Calculations on Ir4Pt (Immm) with DFT-r2SCAN yield an ε1 at 633 nm of -24 and an imaginary part of the relative permittivity at 633 nm of 33.
With DFT-r2SCAN, we obtain for Mg6AlS8 (Fm-3m) an ε1 at 633 nm of 3.2 and an imaginary part of the relative permittivity at 633 nm of 0.31.
With DFT-r2SCAN, we obtain for SmPtP (P-6m2) an ε1 at 633 nm of 2.6 and an imaginary part of the relative permittivity at 633 nm of 13.
With DFT-r2SCAN, we obtain for ScAg3In (Cmcm) an ε1 at 633 nm of -4.9 and an imaginary part of the relative permittivity at 633 nm of 17.
Calculations on Ti2PtCu (I4/mmm) with DFT-r2SCAN yield an ε1 at 633 nm of -6.0 and an imaginary part of the relative permittivity at 633 nm of 15.
With DFT-r2SCAN, we obtain for Y6Zn5Ge (Cmmm) an ε1 at 633 nm of 1.7 and an imaginary part of the relative permittivity at 633 nm of 22.
Calculations on Ti3RhGe2 (Immm) with DFT-r2SCAN yield an ε1 at 633 nm of -1.2 and an imaginary part of the relative permittivity at 633 nm of 23.
With DFT-r2SCAN, we obtain for Sc2AuAl2 (P4/mbm) an ε1 at 633 nm of 4.1 and an imaginary part of the relative permittivity at 633 nm of 20.
With DFT-r2SCAN, we obtain for Sc5Bi (Cmmm) an ε1 at 633 nm of 1.3 and an imaginary part of the relative permittivity at 633 nm of 14.
Calculations on Sr2Zn3InAl4 (P-4m2) with DFT-r2SCAN yield an ε1 at 633 nm of 1.7 and an imaginary part of the relative permittivity at 633 nm of 27.
Calculations on YGaI (P-3m1) with r2SCAN+rVV10 yield an ε1 at 633 nm of 8.7 and an imaginary part of the relative permittivity at 633 nm of 18.
With DFT-r2SCAN, we obtain for CaCu4Zn (F-43m) an ε1 at 633 nm of -7.3 and an imaginary part of the relative permittivity at 633 nm of 20.
Calculations on CuPSe2 (Pnma) with DFT-r2SCAN yield an ε1 at 633 nm of 7.2 and an imaginary part of the relative permittivity at 633 nm of 3.4.
Calculations on FeIr3Al4 (I4/mmm) with DFT-r2SCAN yield an ε1 at 633 nm of 5.1 and an imaginary part of the relative permittivity at 633 nm of 14.
Calculations on La4PdS7 (C2/m) with DFT-r2SCAN yield an ε1 at 633 nm of 7.5 and an imaginary part of the relative permittivity at 633 nm of 1.9.
Calculations on Y2Co3Ru (P63/mmc) with DFT-r2SCAN yield an ε1 at 633 nm of 2.4 and an imaginary part of the relative permittivity at 633 nm of 26.
Calculations on Y4SiTe2S (P2/m) with r2SCAN+rVV10 yield an ε1 at 633 nm of 4.1 and an imaginary part of the relative permittivity at 633 nm of 9.0.
With DFT-r2SCAN, we obtain for Tl2Ba2AgO6 (C2/m) an ε1 at 633 nm of 4.6 and an imaginary part of the relative permittivity at 633 nm of 0.57.
With DFT-r2SCAN, we obtain for MnRh2Pt (P4/mmm) an ε1 at 633 nm of -16 and an imaginary part of the relative permittivity at 633 nm of 27.
With DFT-r2SCAN, we obtain for Zr6O (P-31m) an ε1 at 633 nm of -1.7 and an imaginary part of the relative permittivity at 633 nm of 27.
With DFT-r2SCAN, we obtain for TiMo2 (I4/mmm) an ε1 at 633 nm of 0.15 and an imaginary part of the relative permittivity at 633 nm of 32.
With DFT-r2SCAN, we obtain for Mg14GaSb (P-6m2) an ε1 at 633 nm of -32 and an imaginary part of the relative permittivity at 633 nm of 20.
Calculations on TiCoZnAl (F-43m) with DFT-r2SCAN yield an ε1 at 633 nm of 6.4 and an imaginary part of the relative permittivity at 633 nm of 22.
With DFT-r2SCAN, we obtain for Pd4Cu2Au3 (C2/m) an ε1 at 633 nm of -9.3 and an imaginary part of the relative permittivity at 633 nm of 17.